{"compound": "Ba2GaTaO6", "space_group": "Cmcm", "method": "HSE06", "theoretical min. direct gap [eV]": 4.55}
{"compound": "Fe3VO6", "space_group": "Pna21", "method": "r2SCAN+U", "theoretical min. direct gap [eV]": 0.94}
{"compound": "CsHSe", "space_group": "P4/nmm", "method": "HSE06", "theoretical min. direct gap [eV]": 3.51}
{"compound": "MgInGaTe4", "space_group": "I-4", "method": "HSEsol", "theoretical min. direct gap [eV]": 2.25, "density [g/cm^3]": 5.10, "energy relative to the most stable decomposition products [meV atom⁻¹]": 5}